Simulation summary

Task: estimate the ωB97M-V/SMD//B3LYP-D4 result for the second intermediate in the aqueous oxidation of the Ga-As bond of Ga(OH)2(H2O)-AsH2 (a cluster model of GaAs) by H2O2 (1 further explicit water, etchant at 1 mol/L, multistep oxidation; at this point: with the bond whole and a new group other than water on the metal).
Answer: Ga(central)–As(leaving) Wiberg index 0.66, intrinsic atomic orbital (IAO) charge on the Ga center 1.20 e and IAO charge on the leaving As 0.39 e